According to binary-encounter-Bethe (BEB) theory on Hartree-Fock orbitals with an ωB97M-V threshold, gaseous BMe3(OMe2) (name: (dimethyl ether)trimethylboron) (remark: not checked against measurements) has a σ_ion (total, electron impact, 70 eV) of 18.5 Å², a σ_ion (total, electron impact, 100 eV) of 18.1 Å², a σ_ion (total, electron impact, 200 eV) of 14.4 Å², a σ_ion (total, electron impact, 500 eV) of 8.42 Å² and a σ_ion (total, electron impact, 1000 eV) of 5.10 Å².